Computed values

ωB97X-D3(BJ) run on gaseous CdCl, name: cadmium monochloride finished: zero-point energy = 0.020 eV, harmonic wavenumber = 325 cm-1
r²SCAN run on In-Ga-Zn oxide (amorphous, 1:3:6 metal atomic ratio), O atom (bonded to 1 Ga and 3 Zn at 1.90 to 2.04 Å), defect-free, melt-quenched sample 3 (remark: such values missed their lab check; a learned potential made the glass) finished: quadrupole coupling C_Q of ¹⁷O = -2.24 MHz, field-gradient asymmetry η = 0.70
CCSD(T)//ωB97X-D3(BJ) run on gaseous MoCpH, name: (cyclopentadienyl)hydridomolybdenum (remark: not checked against measurements; a ground state's spin is unsure) finished: vertical ionization energy = 6.64 eV, adiabatic ionization energy = 6.41 eV, adiabatic electron affinity = 0.89 eV
ωB97X-D3(BJ) run on gaseous LuH, name: lutetium monohydride finished: Lu-H distance = 1.913 Å